Simulation summary

When an O atom (neighbours Ga at 1.81 Å (which has 4 O), Zn at 1.90 Å (4 O), Zn at 1.93 Å (4 O); 3.65 Å from the defect) at an O vacancy holding one H (charge 0; as H on metal; the missing O was bonded to 1 In, 2 Ga and 1 Zn; nearest metals Ga at 1.8 Å, In at 2.5 Å, Ga at 2.6 Å, Zn at 2.6 Å and Zn at 3.3 Å) in underdense amorphous InGaZnO4 of density 5.53 g/cm³ is calculated with HSE06 on r²SCAN geometries (remark: not checked against measurements; a learned potential made the glass; it may ionize in a larger cell; this form is never the stable one in HSE06), the ¹⁷O Fermi contact term is -61.6 MHz, the ¹⁷O hyperfine coupling A_xx (smallest-magnitude principal value) is -51.4 MHz, the principal ¹⁷O hyperfine coupling constant of intermediate magnitude is -51.6 MHz and the oxygen-17 principal hyperfine parameter A of largest magnitude is -81.9 MHz. We ran HSE06 on r²SCAN geometries on an O atom (neighbours Ga at 1.87 Å (which has 4 O), Ga at 1.88 Å (4 O), Ga at 1.89 Å (4 O); 2.96 Å from the defect) at an O vacancy holding one H (charge 0; as H on metal; the missing O was bonded to 2 Ga and 1 Zn; nearest metals Ga at 1.8 Å, Zn at 2.0 Å, Ga at 2.2 Å, Ga at 2.6 Å and Ga at 2.8 Å) in amorphous gallium-zinc oxide (5:1 Ga:Zn) (remark: not checked against measurements; a learned potential made the glass; this form is never the stable one in HSE06) and found that its ¹⁷O Fermi contact term is -97.0 MHz, its ¹⁷O hyperfine coupling A_xx (smallest-magnitude principal value) is -90.0 MHz, its principal ¹⁷O hyperfine coupling constant of intermediate magnitude is -90.0 MHz and its oxygen-17 principal hyperfine parameter A of largest magnitude is -111 MHz. We ran DFT-r2SCAN on an O atom (neighbours Ga at 1.87 Å (which has 3 O), Zn at 2.00 Å (4 O), Zn at 2.04 Å (4 O), Zn at 2.36 Å (4 O); 2.7 Å from the defect) at an O vacancy holding one H (charge 0; as H on metal; the missing O was bonded to 1 Ga and 2 Zn; nearest metals Zn at 1.8 Å, Zn at 2.1 Å, Zn at 2.7 Å, Zn at 2.8 Å and Ga at 2.8 Å) in amorphous gallium-zinc oxide (1:5 Ga:Zn) (remark: not checked against measurements; a learned potential made the glass; the structure isn't a minimum in HSE06; this form is never the stable one in HSE06) and found that its ¹⁷O Fermi contact term is -84.0 MHz, its ¹⁷O hyperfine coupling A_xx (smallest-magnitude principal value) is -61.0 MHz, its principal ¹⁷O hyperfine coupling constant of intermediate magnitude is -62.0 MHz and its oxygen-17 principal hyperfine parameter A of largest magnitude is -129 MHz. We ran LAK on r²SCAN geometries on an O atom (neighbours Ga at 1.81 Å (which has 4 O), Ga at 1.85 Å (3 O), Zn at 2.00 Å (4 O); 2.78 Å from the defect) at an O vacancy (charge +1; the missing O was bonded to 1 In, 2 Ga and 1 Zn; nearest metals Ga at 1.7 Å, Zn at 2.2 Å, In at 2.6 Å, Ga at 2.8 Å and Ga at 3.1 Å) in In-Ga-Zn oxide (amorphous, 1:3:6 metal atomic ratio) (remark: not checked against measurements; a learned potential made the glass; this form is never the stable one in HSE06) and found that its ¹⁷O Fermi contact term is -35.8 MHz, its ¹⁷O hyperfine coupling A_xx (smallest-magnitude principal value) is -26.6 MHz, its principal ¹⁷O hyperfine coupling constant of intermediate magnitude is -26.9 MHz and its oxygen-17 principal hyperfine parameter A of largest magnitude is -54.0 MHz. When an O atom (neighbours Ga at 1.84 Å (which has 3 O), Ga at 1.94 Å (5 O), Ga at 1.99 Å (6 O); 2.9 Å from the defect) at an O vacancy (charge +1; the missing O was bonded to 3 Ga; nearest metals Ga at 1.6 Å, Ga at 1.9 Å, Ga at 2.3 Å, Ga at 3.0 Å and Ga at 3.7 Å) in amorphous form of Ga2O3 is calculated with DFT-r2SCAN (remark: not checked against measurements; a learned potential made the glass; this form is never the stable one in HSE06), the ¹⁷O Fermi contact term is -43.3 MHz, the ¹⁷O hyperfine coupling A_xx (smallest-magnitude principal value) is -32.6 MHz, the principal ¹⁷O hyperfine coupling constant of intermediate magnitude is -33.0 MHz and the oxygen-17 principal hyperfine parameter A of largest magnitude is -64.3 MHz. When an O atom (neighbours Zn at 1.95 Å (which has 4 O), In at 2.14 Å (5 O), In at 2.14 Å (4 O); 2.79 Å from the defect) at an O vacancy holding one H (charge 0; as H on metal; the missing O was bonded to 3 In and 1 Zn; nearest metals Zn at 1.9 Å, In at 2.5 Å, Zn at 2.6 Å, In at 2.6 Å and In at 2.8 Å) in amorphous In-Ga-Zn oxide (In:Ga:Zn = 5:1:6) is calculated with DFT-r2SCAN (remark: not checked against measurements; a learned potential made the glass; the structure isn't a minimum in HSE06; it may ionize in a larger cell; this form is never the stable one in HSE06), the ¹⁷O Fermi contact term is -48.7 MHz, the ¹⁷O hyperfine coupling A_xx (smallest-magnitude principal value) is -36.1 MHz, the principal ¹⁷O hyperfine coupling constant of intermediate magnitude is -36.5 MHz and the oxygen-17 principal hyperfine parameter A of largest magnitude is -73.4 MHz. We ran DFT-r2SCAN on an O atom (neighbours In at 2.05 Å (which has 4 O), Zn at 2.10 Å (4 O), Zn at 2.11 Å (4 O), In at 2.19 Å (5 O); 2.87 Å from the defect) at an O vacancy (charge +1; the missing O was bonded to 4 In; nearest metals In at 2.1 Å, In at 2.3 Å, In at 2.4 Å, In at 2.4 Å and Zn at 3.3 Å) in amorphous indium-zinc oxide (1:1 In:Zn) (remark: not checked against measurements; a learned potential made the glass; it may ionize in a larger cell; this form is never the stable one in HSE06) and found that its ¹⁷O Fermi contact term is -35.0 MHz, its ¹⁷O hyperfine coupling A_xx (smallest-magnitude principal value) is -29.0 MHz, its principal ¹⁷O hyperfine coupling constant of intermediate magnitude is -29.3 MHz and its oxygen-17 principal hyperfine parameter A of largest magnitude is -46.7 MHz. When an O atom (neighbours Ga at 1.84 Å (which has 4 O), Ga at 1.88 Å (3 O), Ga at 2.18 Å (5 O); 2.96 Å from the defect) at an O vacancy (charge +1; the missing O was bonded to 3 Ga; nearest metals Ga at 1.7 Å, Ga at 1.9 Å, Ga at 2.2 Å, Ga at 3.4 Å and Ga at 3.5 Å) in amorphous In-Ga-Zn oxide (In:Ga:Zn = 1:3:2) is calculated with LAK on r²SCAN geometries (remark: not checked against measurements; a learned potential made the glass; this form is never the stable one in HSE06), the ¹⁷O Fermi contact term is -49.7 MHz, the ¹⁷O hyperfine coupling A_xx (smallest-magnitude principal value) is -32.9 MHz, the principal ¹⁷O hyperfine coupling constant of intermediate magnitude is -33.0 MHz and the oxygen-17 principal hyperfine parameter A of largest magnitude is -83.1 MHz. We ran DFT-r2SCAN on an O atom (neighbours Ga at 1.84 Å (which has 4 O), Zn at 1.93 Å (4 O), In at 2.14 Å (5 O); H at 2.13 Å; 2.13 Å from the defect) at an O vacancy holding two H (charge +1; as two H on metals; the missing O was bonded to 2 In and 2 Zn; nearest metals Zn at 2.0 Å, In at 2.0 Å, Zn at 2.2 Å, In at 2.9 Å and Ga at 3.0 Å) in amorphous In-Ga-Zn oxide (In:Ga:Zn = 1:1:4) (remark: a learned potential made the glass; the structure isn't a minimum in HSE06; this form is never the stable one in HSE06) and found that its ¹⁷O Fermi contact term is -38.6 MHz, its ¹⁷O hyperfine coupling A_xx (smallest-magnitude principal value) is -17.5 MHz, its principal ¹⁷O hyperfine coupling constant of intermediate magnitude is -17.7 MHz and its oxygen-17 principal hyperfine parameter A of largest magnitude is -80.6 MHz. We ran HSE06 on r²SCAN geometries on an O atom (neighbours Ga at 1.90 Å (which has 4 O), Zn at 2.00 Å (4 O), Zn at 2.10 Å (4 O), In at 2.20 Å (3 O); 3.19 Å from the defect) at an O vacancy (charge +1; the missing O was bonded to 2 In and 2 Zn; nearest metals In at 1.9 Å, Zn at 2.1 Å, In at 2.4 Å, Zn at 2.5 Å and Zn at 3.5 Å) in In-Ga-Zn oxide (amorphous, 2:1:3 metal atomic ratio) (remark: not checked against measurements; a learned potential made the glass; this form is never the stable one in HSE06) and found that its ¹⁷O Fermi contact term is -46.0 MHz, its ¹⁷O hyperfine coupling A_xx (smallest-magnitude principal value) is -35.9 MHz, its principal ¹⁷O hyperfine coupling constant of intermediate magnitude is -36.1 MHz and its oxygen-17 principal hyperfine parameter A of largest magnitude is -66.0 MHz.